{"formula": "Mg4CdZnO6", "sg": "P-3m1, no. 164", "case": "-1% uniaxial strain along [11-20]", "xc": "SevenNet-0 (machine-learned potential)", "mean atomic volume [Å³ per atom]": 10.3}
{"formula": "ScGaN2", "sg": "P-3m1", "xc": "PET-OMat-S (machine-learned potential)", "mean atomic volume [Å³ per atom]": 10.7}